Computed values

Formula & Space group & Theory & Result \\
\hline
TaVNi2Al2 & P-4m2 & PBEsol+DMFT & maximum dynamically screened moment of a d shell in the paramagnetic state 0.073 μB; max. instantaneous d moment 1.959 μB \\
BaRu2SiP & I4mm & PBEsol+DMFT & maximum dynamically screened moment of a d shell in the paramagnetic state 0.066 μB; max. instantaneous d moment 1.416 μB; ratio of the quasiparticle effective mass to the band mass 1.093 \\